Computed values

Al9Ir2Ca [P6/mmm, No. 191] / DFT-r2SCAN / volume 18.7 Å^3/atom